First-principles data

- surface-fluorinated (-111)-oriented monoclinic HfO₂ (fluorine areal density 18.3 nm⁻²), F atom (bonded to Mo; F-Mo 1.81 Å) of intact adsorbed MoF6, 0.76 nm⁻² coverage: HSE06 ΔSCF on r2SCAN+rVV10 geometries (remark: its lab check passed, but had no case like this; the surface is metastable, as it has a lower form; a bond of the surface opens; less sure, as electrons probably drifted into a level that the hole pulls down) E_B(F 1s) (adsorbate-free surface E_vac = 0, calibrated to one experimental line) 693.74 eV